Computed values

AlGa3As4 (#156)
functional: GFN1-xTB (tight binding)
lowest optical phonon frequency at Γ (imaginary shown as negative): 39.40 1/cm

Sn7Si3 (#160)
functional: SevenNet-l3i5 (machine-learned potential)
lowest optical phonon frequency at Γ (imaginary shown as negative): 23.66 1/cm